Formula & Space group & System & Theory & Remark & Result \\
\hline
2H-TaS$_{2}$ & P6$_{3}$/mmc & zirconium atom occupying a tantalum lattice site (ZrTa), 1 in 8 & SevenNet-l3i5 (machine-learned potential) & doubtful: it includes the strain energy of another functional's geometry & substitution energy -0.62 eV \\
Y$_{2}$PtTe & - & (11$\bar{2}$0) thin film, about 10 Å thick (on the ordered crystal's own axes), with Sn for the outermost Pt & HSE06 & - & theoretical band gap 0.00 eV \\
CaVAs$_{2}$O$_{8}$ & C2/m & - & PBEsol & - & energy of formation -1.91 eV per atom \\
SnSi$_{3}$CGe$_{3}$ & Amm2 & (010)-oriented surface, 20.6 Å film & LDA & doubtful: it includes the strain energy of another functional's geometry & surface energy 0.59 J/m² \\
Ga$_{2}$SnI$_{6}$ & R3 & nanosheet, 1 layer & LDA & doubtful: it includes the strain energy of another functional's geometry & energy of formation -0.75 eV per atom \\
InGa$_{4}$Sb$_{5}$ & Imm2 & - & MACE-MPA-0+D3(BJ) (machine-learned potential) & - & energy of formation -0.09 eV per atom \\
MnSbTe & P2$_{1}$/c & (001)-oriented surface, 11.8 Å film & BEEF-vdW & - & net moment 0.58 μB per atom \\
Zr$_{6}$AuAg & I4/mmm & - & PBEsol & - & density of states within about 0.2 eV of the Fermi level 0.733 states/eV per atom; shear modulus (Hill average) 44.98 GPa; Young's modulus (Hill average) 119.4 GPa; elastic constant C11 151.5 GPa; elastic constant C12 88.26 GPa; elastic constant C13 103.7 GPa \\
Ca$_{3}$Pt$_{2}$Ga$_{9}$ & C2/m & - & optPBE-vdW & - & density of states within about 0.4 eV of the Fermi level 0.331 states/eV per atom \\
Cs5AgO2Te & P4/mmm & neutral Te-on-Ag antisite, 36-atom cell, from the pure elements & SevenNet-0 (machine-learned potential) & - & defect formation energy -0.89 eV \\
Nb5Mo4 & P-3m1 & (0001) surface, 8.3 Å film & BEEF-vdW & doubtful: it includes the strain energy of another functional's geometry & surface energy 2.68 J/m² \\
InGaAl2N4 & I-42m, tetragonal & neutral vacant indium site (Va_In), 40-atom cell & PBEsol+SOC & - & net spin moment of the cell 3 μB; largest spin moment on one atom 0.420 μB; largest orbital moment on one atom, in size 0.001 μB \\
NbV$_{5}$W$_{4}$ & P4/mmm & - & PBEsol & - & bulk modulus 244 GPa \\
HfZrSnS$_{6}$ & R3 & - & SevenNet-l3i5+D3(BJ) (machine-learned potential) & without LO-TO splitting & top optical phonon 326 cm⁻¹ \\
Si$_{7}$Ge$_{4}$Sn$_{3}$ & Cm & neutral tin vacancy (VSn) (next to 3 Si and 1 Sn), 42-atom cell, from the pure elements & PBEsol & doubtful & defect formation energy 2.26 eV \\
La$_{3}$PAs$_{2}$ & Immm & (001)-oriented surface, 12.9 Å film & BEEF-vdW & doubtful: it includes the strain energy of another functional's geometry & surface energy 1.12 J/m² \\
Pd$_{4}$CoCu$_{3}$O$_{8}$ & R$\bar{3}$m & - & PBEsol & doubtful & energy of formation -0.59 eV per atom \\
Mn$_{2}$CoGa & F$\bar{4}$3m & - & r2SCAN & - & largest spin moment on one atom 3.676 μB \\
Mg2Pd4AuBi & R-3m & (11-20) surface, 11.3 Å film & r2SCAN & - & mean distance to the nearest neighbour 2.701 Å; distance between the film's outermost nuclei 10.06 Å; shortest distance between two atoms 2.631 Å \\
YLu$_{3}$W$_{4}$N$_{12}$ & C2 & - & SevenNet-l3i5 (machine-learned potential) & - & volume 15.5 Å³ per atom \\
MgTa$_{2}$S$_{4}$ & Imm2 & - & HSE06 & - & theoretical widest gap near the Fermi level 0.526 eV; theoretical gap between filled and empty levels 0.526 eV \\
AlB2-type ZrB2 & P6/mmm & Fe substituting for Zr, 1 in 8 & AM05 & doubtful: it includes the strain energy of another functional's geometry & substitution energy 4.22 eV \\
SrCa$_{2}$In$_{4}$O$_{9}$ & R32 & - & PBEsol & - & energy of formation -2.11 eV per atom \\
Mn2FePtNi6Pd2 & P1 & - & HSE06 & doubtful: it includes the strain energy of another functional's geometry & energy of formation -0.36 eV per atom \\
LuNbO4 & C2/m & (110) surface, 11.3 Å film & PBEsol & - & ionization potential 6.64 eV \\
TaRuCoGa & F$\bar{4}$3m & - & PBEsol & - & density of states within about 0.4 eV of the Fermi level 0.608 states/eV per atom; spin polarisation near the Fermi level 37.12 %; largest spin moment on one atom 0.805 μB \\
Ti4Co3IrAs4 & P-43m & - & r²SCAN+rVV10 & doubtful: it includes the strain energy of another functional's geometry & energy of formation -0.88 eV per atom \\
Mg$_{2}$VO$_{4}$ & Fd$\bar{3}$m & scandium atom occupying a vanadium lattice site ($\mathrm{Sc_{V}}$), 1 in 4 & AM05+U & - & density of states within about 0.4 eV of the Fermi level 0.233 states/eV per atom; spin polarisation near the Fermi level 97.60 %; net spin moment of the cell 2 μB; largest spin moment on one atom 1.020 μB \\
Mg$_{5}$Pt$_{6}$Al & Immm & - & SevenNet-0 (machine-learned potential) & without LO-TO splitting & top optical phonon 311 cm⁻¹ \\
HfZrPtTe$_{6}$ & P3m1 & neutral tellurium vacancy (VTe) (site 5 of 6), 36-atom cell & rVV10 & - & density of states within about 0.4 eV of the Fermi level 0.364 states/eV per atom \\
Sc$_{2}$Co$_{3}$Cu$_{4}$ & Fmmm & - & PBEsol & - & volume 12.8 Å³ per atom \\
K$_{4}$MgCdSn$_{2}$ & P$\bar{6}$m2 & (11$\bar{2}$0)-oriented surface, 5.2 Å film & r2SCAN & - & ionization potential 2.47 eV \\